First-principles data

Q: What does HSE06@PBE give for trigonal GaIn₃Te₂Se₂ (space group P3m1, no. 156) (biaxial ε∥ = -0.5%, (0001) plane)?
A: The calculated energy gap is 0.90 eV.

Q: What does GGA-PBEsol give for tetragonal Al₃Cu₂Ag₂ (space group I4mm, no. 107) (biaxial ε∥ = +0.5%, (001) plane)?
A: The calculated energy gap is 0.00 eV.

Task: estimate the HSE06@PBE result for Ge2SbAsTe5 (space group P3m1) (+1.5% biaxial strain in the (0001) plane, other dimensions held).
Answer: calculated energy gap 0.44 eV

Q: What does HSE06 hybrid DFT give for tetragonal SnSi₄C₅ (space group I4̄m2, no. 119)?
A: The calculated energy gap is 1.98 eV.

Task: estimate the PBEsol+D3(BJ) result for Mg2Cd2S3Se (space group Cmmm) (-1% biaxial strain in the (010) plane).
Answer: calculated energy gap 0.00 eV

Q: What does HSE06@PBE give for orthorhombic Zr₂PbSrO₆ (space group Pmm2, no. 25) (2.5 GPa)?
A: The calculated energy gap is 4.77 eV.

Q: What does LAK give for Fe5CdO8 (space group F-43m) (at 3 GPa)?
A: The calculated energy gap is 0.00 eV.

In experiments on Mg0.5Zn0.5O (alloy), the band gap is 4.5 eV (film).
Q: What does GGA-PBEsol give for MgZnO2 (space group R-3m)?
A: The calculated energy gap is 2.60 eV.